At the r2SCAN meta-GGA level, 3C-SiC (space group F-43m) doped with 1.5×10²¹ cm⁻³ N occupying 3.12% of the Si sites (periodic doping, neutral charge state, lattice vectors held at pristine r2SCAN values, 3m symmetry at the dopant, SOC off) (remark: not checked against measurements; the valence band edge is ill-defined) shows a calculated average minority-spin in-gap impurity band energy relative to the VBM of 0.37 eV, a calculated lower edge of the spin-down (minority) in-gap impurity band relative to EV of 0.07 eV, a calculated minority-spin in-gap impurity band maximum above the valence band edge of 0.58 eV, a minority-spin (↓) in-gap IB filling of 100 %, a N-projected weight of the in-gap impurity band (minority spin) of 22 % and a contribution of the atoms neighboring N to the minority-spin in-gap impurity band of 25 %.

According to r2SCAN meta-GGA, zinc blende ZnO with Cd on 41.7% of the cation sites (stress-free, one quasi-random Zn28Cd20O48 cell) (remark: not checked against measurements) has a total energy difference with respect to the wurtzite phase of 13.6 meV per formula unit.

According to ωB97M-V//ωB97X-D3(BJ), the gas-phase dissociative electron attachment e⁻ + TeH(iPr) → Te(iPr) + H⁻ (remark: not checked against measurements; a structure keeps a stray imaginary mode) has a thermochemical threshold Eth(0 K) of 1.92 eV.

According to rev-vdW-DF2, H adsorbed on Si-terminated NiSi2(111) (H coverage 9.8 atoms/nm² (5 per cell), most weakly bound adatom at its most stable site, the rest staying adsorbed) has a vertical position of H above the clean surface's outermost atoms of 0.74 angstrom, a r(H–nearest Ni) of 1.54 angstrom, a r(H–nearest Si) of 1.86 angstrom, a distance between H and its nearest H neighbour in the adsorbed layer of 2.20 angstrom and a net charge on hydrogen (Bader partitioning) of -0.28 e.